DFT results

At the scalar-relativistic ωB97M-V level, a single gas-phase pair of neutral Si and Tl atoms (head-on impact, CM-frame energies, lowest electronic state obtained) (remark: not checked against measurements; lacks spin-orbit coupling, which matters here) shows a distance of closest approach (at 1 eV) of 1.959 Å, a distance of closest approach (at 3 eV) of 1.824 Å, a distance of closest approach (at 10 eV) of 1.600 Å, a distance of closest approach (at 30 eV) of 1.350 Å and a distance of closest approach (at 100 eV) of 1.069 Å.
According to scalar-relativistic ωB97M-V, a single gas-phase pair of neutral C and V atoms (head-on impact, CM-frame energies, lowest electronic state obtained) (remark: not checked against measurements) has a distance of closest approach (at 1 eV) of 1.207 Å, a distance of closest approach (at 3 eV) of 1.158 Å, a distance of closest approach (at 10 eV) of 1.048 Å, a distance of closest approach (at 30 eV) of 0.899 Å, a distance of closest approach (at 100 eV) of 0.705 Å and a distance of closest approach (at 300 eV) of 0.523 Å.